Formula, System, Theory, Remark, net growth per cycle (GPC) of Si at 100 °C [atoms/nm²], net growth per cycle (GPC) of Ti at 100 °C [atoms/nm²]
"thermal ALD of TiSi2 on Si-terminated C54-TiSi2(111) from Ti(CH3)2Cp2, then SiH3N(CH3)2", "doses: 10 Pa for 2 s then 100 Pa for 10 s, with 5 s purges", a mean-field microkinetic model on RPBE//rev-vdW-DF2 (worse than guessing on published processes), "this model missed its lab check; the model has no sink for the precursor's carbon, so any that stays limits growth; saturation is unsure, as dense layers rebuild the surface; no growth of TiSi2, with solid SiC favoured; that may be false, as this functional puts deposition too far uphill", 0.00, 0.00